triclinic H3P3O2Cl8 (space group P1) | r2SCAN+D4 | crystal density 1.79 g cm⁻³
trigonal cobalt(II) fluoride (space group P-3m1) | r2SCAN+rVV10 | crystal density 4.55 g cm⁻³ | formation energy with respect to competing phases 95 meV per atom | atomization energy per atom 4.42 eV atom⁻¹; vs experimental value: CoF2 (P42/mnm): density 4.46 g/cm³ (298 K), cohesive energy 4.37 eV per atom (heats of formation)